First-principles data

formula & space group & system & method & mean lattice thermal conductivity at 300 K by the Boltzmann equation in a learned potential, with one element's mass changed [W/(m K)] & lattice thermal conductivity in its best direction at 300 K by the Boltzmann equation in a learned potential, with one element's mass changed [W/(m K)] & lattice thermal conductivity in its worst direction at 300 K by the Boltzmann equation in a learned potential, with one element's mass changed [W/(m K)] & ratio of the best direction's lattice thermal conductivity to the worst's at 300 K by the Boltzmann equation in a learned potential, with one element's mass changed & mean lattice thermal conductivity with one isotope of each element at 300 K by the Boltzmann equation in a learned potential, with one element's mass changed [W/(m K)] & mean width of the phonons, as a share of their frequency, at 300 K by the Boltzmann equation in a learned potential, with one element's mass changed [%] \\
\hline
orthorhombic Cu$_{2}$Sr$_{2}$Li$_{3}$N$_{3}$ & Cmmm, No. 65 & temperature: 300, mass of: Cu, mass: 6.9 & Boltzmann equation in PET-MAD, on a structure that the potential relaxed and DFT didn't, with Cu's mass set to 6.9 & 13.44 & 25.31 & 4.44 & 5.70 & 14 & 2.2 \\